We ran MS-B86bl on Gd2 Mn1 Ni2 in Immm, orthorhombic and found that its calculated Eg is 0.00 eV.